First-principles data

r2SCAN meta-GGA run on V_Si near the interface of SiO2 on the polar faces of 4H-SiC, 1.3 Å beneath the SiO2-covered (000-1) C face of 4H-SiC, interface 2, site coordinated to 4 C (remark: one site in one model; a metastable level in HSE06; the defect moves or rebonds away from this site; the same calculation in HSE06 missed its lab check) finished: position of the +1/0 charge transition level relative to the valence-band maximum of 4H-SiC = 2.26 eV, position of the 0/-1 charge transition level relative to the valence-band maximum of 4H-SiC = 1.98 eV
r2SCAN meta-GGA run on V_O centre in the near-interface region of the Al2O3/4H-SiC(0001) system, Al2O3/4H-SiC interface #2 (C-face, (000-1)), 3.1 Å on the amorphous Al2O3 side, bonded to 3 Al (remark: one site in one model; a nearby site is lower; a lower state of another sort isn't counted; the same calculation in HSE06 missed its lab check) finished: position of the +1/0 charge transition level relative to the valence-band maximum of 4H-SiC = 1.21 eV